crystal & case & method & remark & result \\
\hline
InGaZnO$_{4}$ (amorphous, quench rate = 3 K/ps) & Zn atom (bonded to 4 O; 2.99 Å from the defect) at an O vacancy (charge +2; the missing O was bonded to 1 In, 1 Ga and 2 Zn; nearest metals Zn at 2.1 Å, Zn at 2.3 Å, In at 2.5 Å, Zn at 3.0 Å and Ga at 3.1 Å) & LAK on r²SCAN geometries & such values missed their lab check; a learned potential made the glass; includes a lasting rearrangement of the glass & quadrupole coupling C_Q of ⁶⁷Zn -19.2 MHz \\
Mo(110), with half a layer of O in threefold hollows (2×1), after adsorbing 10.7 Cl per nm² & 1.12 nm² cell & r²SCAN+rVV10 & a rebuilt layer, which a real surface needn't reach & mean Bader charge before the modification (surface Mo bonded to 1 Cl of the added atoms) 0.47 e; mean Bader charge after the modification (surface Mo bonded to 1 Cl of the added atoms) 0.68 e; mean length of the intact back bonds to Mo, O before the modification (surface Mo bonded to 1 Cl of the added atoms) 2.589 Å; mean length of the intact back bonds to Mo, O after the modification (surface Mo bonded to 1 Cl of the added atoms) 2.587 Å \\
single silicon adatom on the silicon/tantalum-terminated (101) face of CuAl$_{2}$-structured Ta$_{2}$Si & unreconstructed surface, lowest-energy termination & DFT (r2SCAN) & not checked against measurements; this ideal face wouldn't be stable in equilibrium; the path runs obliquely to this direction & Vineyard attempt frequency (across [-1-11]) 84 THz; magnitude of the saddle's imaginary frequency (across [-1-11]) 2.4 THz \\
W(110) (clean surface) & C atom (in C6H18HfN3; bonded to 3 H and N; one of 6 alike) of the adsorbed product of the step Hf(NMe2)4 → Hf(NMe2)3* + NMe2*, surface coverage 0.88 nm⁻² & r²SCAN ΔSCF on r²SCAN+rVV10 geometries & not checked against measurements; the product may have lower forms & core-level C 1s binding-energy shift (relative to C bonded to 3 H and N in gaseous Hf(NMe2)4, after adding the adsorbate-free surface's work function) -0.55 eV; initial-state part of the C 1s shift (relative to C bonded to 3 H and N in gaseous Hf(NMe2)4, after adding the adsorbate-free surface's work function) 1.93 eV; final-state (screening) part of the C 1s shift (relative to C bonded to 3 H and N in gaseous Hf(NMe2)4, after adding the adsorbate-free surface's work function) -2.48 eV \\
trisilylamine adsorbed on bare RuAl(110) & coverage 1.00 per nm², reacted: split into Si3NH4 (on Al and Ru) and 5 × H (on Ru), 5 Si-H bonds opened & rev-vdW-DF2 & the same calculation in r2SCAN+rVV10 missed its lab check & reactive adsorption energy from the gas (negative if exothermic) -6.36 eV \\
atomic H adsorbed on bare α-Al2O3(0001) & coverage 0.73 per nm² & RPBE-D3//r²SCAN+rVV10 & not checked against measurements & adsorption energy (negative if bound) -1.20 eV; adsorption energy (against half a free H2 molecule) 1.09 eV \\
gaseous SiF2(OiPr)⁻ & singlet, anion of: difluoro(isopropoxo)silicon & ωB97X-D3(BJ) & - & zero-point energy 2.817 eV \\
a-CaMgSi$_{2}$O$_{6}$ & reaction Mg-O + H2O → Mg-OH + H-O of one molecule with one Mg-O bond, at one 1.97 Å bond picked as typical, with the attacked Mg bonded to 6 O, and the leaving O to 1 Si, 1 Mg and 1 Ca at angles of 101° and 129° to the bond & transition-state theory on r²SCAN+rVV10 & not checked against measurements; a learned potential made the glass; other bonds change too; may be several orders of magnitude too high; the search is unsure in glasses with a metal; includes the molecule's move from another atom, where it may react more easily; the attacked bond doesn't fully break; no tunnelling or back reaction & log10 of the rate constant in s⁻¹ (once the molecule is beside the bond, 25 °C) -9.0 \\
AlI* and CH$_{3}$CH(CH$_{2}$)CH$_{3}$* formation from Al(CH$_{3}$CH(CH$_{2}$)CH$_{3}$)I* on the Al$_{3}$Sc(111) surface terminated by aluminum and scandium & - & r²SCAN+rVV10//rev-vdW-DF2 & this method puts whole depositions too far uphill & reaction energy (each species adsorbed separately) 0.36 eV \\
anatase TiO2 with 1 Y for Ti and 1 Ta for Ti in 8 formula units & lowest arrangement found, stress-free, space group P1, the ideal anatase cell's axes a ≤ b, single domain at 0 K and fixed strain & DFT-PBEsol & the same calculation in r2SCAN+rVV10 missed its lab check; the cell is polar, so this may be a frozen ferroelectric's response & mean static permittivity 47.0; static permittivity along a 58.4; static permittivity along b 58.4; static permittivity along c 24.0 \\
silicon-rich hydrogenated amorphous silicon nitride (SiN:H) with 13% H (modelled as Si52N56H16) & reaction Si-N + NH3 → Si-NH2 + H-N of one molecule with one Si-N bond, at one 1.78 Å bond picked for a low transition state, with the attacked Si bonded to 3 N and 1 Si, and the leaving N to 3 Si at angles of 103° and 113° to the bond & r²SCAN on r²SCAN+rVV10 geometries & the same calculation in r2SCAN+rVV10 missed its lab check on reaction energies; the glass is a bond-switching model & reaction energy (from the free gas and the empty glass, negative if favourable) -0.01 eV \\
α-OSn & Br-on-O substitution, best-case growth conditions for incorporation, μ_Br = -1.25 eV and μ_O = -2.93 eV with the elemental standard states as zero & r²SCAN+rVV10 with HSE06 band edges & an unsure finite-size correction; not converged with the cell's size; not checked against measurements & formation energy with Fermi level at valence band top (charge +1) 2.67 eV; formation energy with Fermi level in mid gap 2.81 eV \\
hydroxyl-covered monoclinic HfO$_{2}$($\bar{1}$11) with OH densities of 2.3 nm⁻² (terminal) and 2.3 nm⁻² (bridging) & C atom (bonded to 3 H and O; one of 3 alike) of intact adsorbed Si(nPr)(OMe)3, surface coverage 0.76 nm⁻² & r²SCAN+rVV10 & - & bond length C-H 1.09 Å; bond length C-O 1.43 Å; height above the adsorbate-free surface's top heavy atom 1.5 Å \\
gas-phase dissociation SiEt(NMe2)3 → Si(NMe2)3 + C2H5 & - & r²SCAN-D4//ωB97X-D3(BJ) & not checked against measurements & bond dissociation energy at 0 K 3.34 eV \\
Al-terminated C15 Al2Sc(100) with a flat, clean surface & primitive 2D unit cell of the surface & PBEsol + Boltzmann transport & the same calculation in r2SCAN missed its lab check on pure metals & diffuseness 1 - p of electron scattering (share of drift momentum lost, 0 if specular) 0.362; added resistivity times thickness per surface of a thick film (averaged over current directions) 8.69 μΩ cm nm; added resistivity times thickness per surface of a thick film (current along the less resistive of two perpendicular surface axes) 7.62 μΩ cm nm; added resistivity times thickness per surface of a thick film (current along the more resistive of two perpendicular surface axes) 9.76 μΩ cm nm; diffuseness 1 - p of electron scattering (share of drift momentum lost, 0 if specular) (before relaxation) 0.363; added resistivity times thickness per surface of a thick film (if it were fully diffuse) 24.02 μΩ cm nm \\
Al-for-Si substitution at the (011) twin interface in MnP-type NiSi & A = 0.66 nm² per solute & DFT-PBEsol & not checked against measurements & Rice-Wang change in the work of separation per solute atom (negative if embrittling) (solute at its most stable site on either fracture surface) -0.06 eV \\